Calculated properties

We ran r2SCAN on Pd2PtSn [P4/mmm] and found that its occupation n_4d per Pd atom is 9.3, its occupied Pd 4d band centre relative to E_F is -2.88 eV, its occupation n_5d per Pt atom is 9.1, its occupied Pt 5d band centre relative to E_F is -3.07 eV, its occupation n_5s per Sn atom is 1.4 and its occupied Sn 5s band centre relative to E_F is -7.69 eV. When Ni3BaAs2 [C2/m, no. 12] is calculated with r2SCAN, the occupation n_5p per Ba atom is 6.0, the occupied Ba 5p band centre relative to E_F is -13.88 eV, the occupation n_3d per Ni atom is 8.9, the occupied Ni 3d band centre relative to E_F is -1.95 eV, the occupation n_4s per As atom is 1.7 and the occupied As 4s band centre relative to E_F is -11.73 eV. We ran r2SCAN on AlMnMoC [P-3m1, no. 164] and found that its occupation n_2p per C atom is 3.2 and its occupied C 2p band centre relative to E_F is -5.52 eV. We ran r2SCAN on Ga2Pt4ScY [P-6m2, no. 187] and found that its occupation n_4s per Ga atom is 1.2, its occupied Ga 4s band centre relative to E_F is -7.10 eV, its occupation n_4p per Ga atom is 2.3 and its occupied Ga 4p band centre relative to E_F is -3.76 eV. We ran r2SCAN on RuMg2Ge [P6_3/mmc, no. 194] and found that its occupation n_4d per Ru atom is 7.9, its occupied Ru 4d band centre relative to E_F is -2.01 eV, its occupation n_4s per Ge atom is 1.5, its occupied Ge 4s band centre relative to E_F is -9.05 eV, its occupation n_4p per Ge atom is 3.3 and its occupied Ge 4p band centre relative to E_F is -3.37 eV. We ran r²SCAN+rVV10 on TiAg2Cs2Te4 [C222, no. 21] and found that its occupation n_5s per Te atom is 1.8, its mean energy of the filled tellurium 5s states measured from the valence band edge is -10.78 eV, its occupation n_5p per Te atom is 4.8 and its mean energy of the filled tellurium 5p states measured from the valence band edge is -2.06 eV. We ran r²SCAN+rVV10 on MnFeTe4 [P2/m] and found that its occupation n_3d per Mn atom is 5.5, its occupied Mn 3d band centre relative to E_F is -3.44 eV, its occupation n_3d per Fe atom is 6.6, its occupied Fe 3d band centre relative to E_F is -2.94 eV, its occupation n_5s per Te atom is 1.9 and its occupied Te 5s band centre relative to E_F is -11.44 eV. When CuAgS [Fddd, no. 70] is calculated with r2SCAN, the occupation n_4d per Ag atom is 9.9, the mean energy of the filled silver 4d states measured from the valence band edge is -3.89 eV, the occupation n_3d per Cu atom is 9.7, the mean energy of the filled copper 3d states measured from the valence band edge is -2.28 eV, the occupation n_3p per S atom is 5.0 and the mean energy of the filled sulfur 3p states measured from the valence band edge is -3.98 eV.